Computed values

| Crystal | Space group | Theory | Theoretical E_gap [eV] |
|---|---|---|---|
| K3LiCr2O8 | P-3m1, no. 164 | HSE06 hybrid DFT | 4.24 |